{"compound": "NiCrN2", "space_group": "I-42d", "method": "r²SCAN + SOC", "magnetocrystalline anisotropy constant [MJ/m³]": -0.40, "magnetocrystalline anisotropy energy [meV per magnetic atom]": -0.051}
{"compound": "Zr3Co2CuAl3", "space_group": "P-62m", "method": "r²SCAN + SOC", "magnetocrystalline anisotropy constant [MJ/m³]": -0.48, "magnetocrystalline anisotropy energy [meV per magnetic atom]": -0.22}
{"compound": "Co3Ni2Rh2", "space_group": "C2/m", "method": "r²SCAN + SOC", "magnetocrystalline anisotropy constant [MJ/m³]": 0.63, "magnetocrystalline anisotropy energy [meV per magnetic atom]": 0.065, "magnetocrystalline anisotropy field μ₀H_A [T]": 1.2, "dimensionless magnetic hardness (κ)": 0.67, "theoretical maximum energy product [kJ/m³]": 349}
{"compound": "LaCo3", "space_group": "R-3m", "method": "r²SCAN + SOC", "magnetocrystalline anisotropy constant [MJ/m³]": 0.10, "magnetocrystalline anisotropy energy [meV per magnetic atom]": 0.015}
{"compound": "CoRh4Ir5", "space_group": "P4/mmm", "method": "r²SCAN + SOC", "magnetocrystalline anisotropy constant [MJ/m³]": 0.58, "magnetocrystalline anisotropy energy [meV per magnetic atom]": 0.50}
{"compound": "CrPt2Au", "space_group": "P4/mmm", "method": "r²SCAN + SOC", "magnetocrystalline anisotropy constant [MJ/m³]": -6.02, "magnetocrystalline anisotropy energy [meV per magnetic atom]": -2.3}
{"compound": "MnNbS4", "space_group": "P2/m", "method": "r²SCAN + SOC", "magnetocrystalline anisotropy constant [MJ/m³]": 0.0064, "magnetocrystalline anisotropy energy [meV per magnetic atom]": 0.0048}
{"compound": "Ga2Cr4O9", "space_group": "P-3c1", "method": "r²SCAN + SOC", "magnetocrystalline anisotropy constant [MJ/m³]": -0.14, "magnetocrystalline anisotropy energy [meV per magnetic atom]": -0.032}
{"compound": "LaMnNiGe2", "space_group": "I-4m2", "method": "r²SCAN + SOC", "magnetocrystalline anisotropy constant [MJ/m³]": -0.32, "magnetocrystalline anisotropy energy [meV per magnetic atom]": -0.19}
{"compound": "Mn2Se3S", "space_group": "Pm", "method": "r²SCAN + SOC", "magnetocrystalline anisotropy constant [MJ/m³]": 0.55, "magnetocrystalline anisotropy energy [meV per magnetic atom]": 0.21, "magnetocrystalline anisotropy field μ₀H_A [T]": 2.4, "dimensionless magnetic hardness (κ)": 1.43, "theoretical maximum energy product [kJ/m³]": 67}
{"compound": "Fe2MnAl", "space_group": "P4/mmm", "method": "r²SCAN + SOC", "magnetocrystalline anisotropy constant [MJ/m³]": -1.17, "magnetocrystalline anisotropy energy [meV per magnetic atom]": -0.13}
{"compound": "Mo2NiPt8", "space_group": "C2/m", "method": "r²SCAN + SOC", "magnetocrystalline anisotropy constant [MJ/m³]": 0.079, "magnetocrystalline anisotropy energy [meV per magnetic atom]": 0.081}